DFT (LDA) predicts that intermetallic NiPdIn$_4$ [P4/mmm] has an average volume per atom of 19.7 Å³ per atom.